Calculated properties

optB88-vdW//rev-vdW-DF2 run on ScI3 (R-3) (remark: not checked against measurements) finished: heat of formation (from solid Sc and I₂ gas) = -1.7 eV atom⁻¹
r2SCAN+rVV10//rev-vdW-DF2 run on zirconium trichloride (ZrCl3) (P63/mcm) (remark: not checked against measurements; has imaginary modes; open d shells are described poorly without a U) finished: heat of formation = -2.1 eV atom⁻¹ [measured: ZrCl3 (ZrI3 type): formation enthalpy = -710 kJ/mol]
r2SCAN+rVV10//rev-vdW-DF2 run on Cr23C6-type Ni23B6 (remark: not checked against measurements) finished: heat of formation = -0.2 eV atom⁻¹
optB88-vdW//rev-vdW-DF2 in VASP run on B2 ruthenium monosilicide finished: heat of formation = -0.5 eV atom⁻¹ [measured: RuSi (phase not stated): formation enthalpy = -67 kJ/mol (298 K)]